Formula  System  Theory  Remark  Result
gallium(III) nitride  B substituting for Ga neighboring a N interstitial, charge +2, Cs symmetry, local vibrational mode: the 3rd highest of 11  r²SCAN  -  mode frequency (harmonic) 973 cm-1; harmonic LVM frequency (defect nitrogen as ¹⁵N instead of ¹⁴N) 968 cm-1; harmonic LVM frequency for ¹⁰B instead of ¹¹B at the defect B site 987 cm-1
β-Si3N4(0001) with NH2 and NH coverages of 6.0 and 6.0 nm⁻²  band of the symmetric N-H stretch of NH2 bonded to Hf (the lower in wavenumber of 2 such; one mode per cell) at the reacting site before the step N-HfCl(NH2)2* + NH3 → N-Hf(NH2)3* + HCl (earlier: HfCl4 binds at N-H and loses Cl as HCl, then NH3 replaces the grafted group's Cl with NH2, releasing HCl (twice)), A_cell = 1.5 nm²  rev-vdW-DF2  such values missed their lab check in r2SCAN+rVV10  harmonic normal-mode frequency 3323 cm-1